## pristine (010) facet of Pnma NiSi (smallest lattice constant b), surface Ni atom (bonded to 6 Si, and to Zn of the adsorbate; 1.3 Å below the adsorbate-free surface's top heavy atom) beside reacted ZnMe2 (split into CH3Zn (on Ni and Si) and CH3 (on Si)), 0.89 nm⁻² coverage
PBEsol ΔSCF on r2SCAN+rVV10 geometries results
remark: its lab check passed, but had no case like this; the thin slab distorts; the surface is metastable, as it has a lower form; other products may be lower
ΔEB(Ni 2p3/2) relative to the substrate line: -0.43 eV